Calculations on Pd₅Pt₂Fe₇ [#123] (in the Fe₇Pt₂Ni₅ lattice) with DFT-r2SCAN yield a density of states within about 0.4 eV of the Fermi energy of 0.496 states/eV per atom, a spin polarisation of the electronic states near the Fermi level of -50.86 % and a largest on-site spin moment of 2.991 μ_B.
Calculations on MoHgBa₂O₆ [#225] with DFT-r2SCAN (remark: doubtful: two programs disagree under PBEsol) yield a median energy of optical excitations of 5.987 eV.